First-principles data

When YSrNaBr$_6$ (space group P$\bar{3}$1c) is calculated with r²SCAN with spin–orbit coupling, the spin splitting ΔE$_{VB}$ is 0.00 meV, the VB spin-splitting coefficient α is 0.00 eV Å, the spin-orbit-induced spin splitting in the conduction band is 0.00 meV and the linear spin-splitting coefficient of the conduction band is 0.00 eV Å. We ran r²SCAN with spin–orbit coupling on hashemite (barium chromate) and found that its spin splitting ΔE$_{VB}$ is 0.00 meV, its VB spin-splitting coefficient α is 0.00 eV Å, its spin-orbit-induced spin splitting in the conduction band is 0.00 meV and its linear spin-splitting coefficient of the conduction band is 0.00 eV Å. When Zn$_2$TlF$_5$ (space group Cmcm) is calculated with r²SCAN with spin–orbit coupling, the spin splitting ΔE$_{VB}$ is 0.00 meV, the VB spin-splitting coefficient α is 0.00 eV Å, the spin-orbit-induced spin splitting in the conduction band is 0.00 meV and the linear spin-splitting coefficient of the conduction band is 0.00 eV Å. We ran r²SCAN with spin–orbit coupling on Zn$_2$PN$_3$ (space group Cmc2$_1$) and found that its spin splitting ΔE$_{VB}$ is 6 meV and its spin-orbit-induced spin splitting in the conduction band is 0.00 meV. When ordered K$_{0.75}$Na$_{0.25}$Si (space group P2$_1$/c) is calculated with r²SCAN with spin–orbit coupling, the spin splitting ΔE$_{VB}$ is 0.00 meV, the VB spin-splitting coefficient α is 0.00 eV Å, the spin-orbit-induced spin splitting in the conduction band is 0.00 meV and the linear spin-splitting coefficient of the conduction band is 0.00 eV Å. When C15H17F2NO (space group P-1) is calculated with r²SCAN with spin–orbit coupling, the spin splitting ΔE$_{VB}$ is 0.00 meV, the VB spin-splitting coefficient α is 0.00 eV Å, the spin-orbit-induced spin splitting in the conduction band is 0.00 meV and the linear spin-splitting coefficient of the conduction band is 0.00 eV Å. When C$_{17}$H$_{14}$O$_7$ (space group P$\bar{1}$) is calculated with r²SCAN with spin–orbit coupling, the spin splitting ΔE$_{VB}$ is 0.00 meV, the VB spin-splitting coefficient α is 0.00 eV Å, the spin-orbit-induced spin splitting in the conduction band is 0.00 meV and the linear spin-splitting coefficient of the conduction band is 0.00 eV Å. When AlScSe3 (space group No. 40) is calculated with r²SCAN with spin–orbit coupling, the spin splitting ΔE$_{VB}$ is 0.00 meV, the VB spin-splitting coefficient α is 0.06 eV Å and the spin-orbit-induced spin splitting in the conduction band is 0.00 meV.